| Formula | Case | Theory | Length of the newly formed Ge-N bond in the product [Å] | Length of the newly formed H-In bond in the product [Å] |
|---|---|---|---|---|
| unpassivated clean InN(11-20) surface | reaction GeH4(g) → GeH3* + H* (dissociative adsorption; GeH3 goes to the N atom and H to the In atom) at two bonded surface atoms (bare In and bare N), slab model with a 1.40 nm² lateral cell | r2SCAN+rVV10 | 1.84 | 1.72 |